Computed values

crystal & case & theory & remark & log10 of the backward rate constant in s⁻¹ (300 °C, per site at unit coverages) & log10 of the reaction probability per collision from the gas (300 °C, if the layer doesn't block it) \\
\hline
reaction Mo((CH3)3CN)2Cl2* → Mo(CH3C(CH2)(CH3)N)((CH3)3CN)Cl2* + H* on Mo(110) precovered with 6.8 N per nm² & 1.75 nm² cell & harmonic transition-state theory on RPBE//rev-vdW-DF2 & the surface itself rearranges; the layer rearranges into a higher form than its reference, and a lower one may exist & 2.7 & -19.3 \\